Calculated properties

| crystal | case | theory | remark | work function (WF) of the surface with the adsorbed species [eV] |
|---|---|---|---|---|
| clean Mo(110) | adsorbed product of the step Mo(CO)6 → Mo(CO)5* + CO*, coverage 0.89 per nm² | r2SCAN on r2SCAN+rVV10 geometries | the product may have lower forms | 5.11 |
| Ru(0001), with a quarter layer of O in hcp hollows (2×2) | intact adsorbed HCHO, coverage 0.99 per nm² | r2SCAN on r2SCAN+rVV10 geometries | - | 5.14 |